Calculated properties

Crystal	Space group	Functional	ω_max(Γ) of the simulation cell [cm⁻¹]	Mixing enthalpy with respect to I41/amd TiO₂ and I41/amd SnO₂ [meV atom⁻¹]
TiSn₃O₈	C222	PET-OMat-S (machine-learned potential)	734.6	19.89